Computed values

Q: What does r2SCAN+D3(BJ) give for orthorhombic AgHSe (space group No. 39)?
A: The wavenumber of the lowest-lying optical phonon at the Brillouin zone centre (negative if imaginary) is 47.87 cm-1.

Task: estimate the r²SCAN result for rhombohedral InO2Ta (space group No. 166).
Answer: wavenumber of the lowest-lying optical phonon at the Brillouin zone centre (negative if imaginary) 38.51 cm-1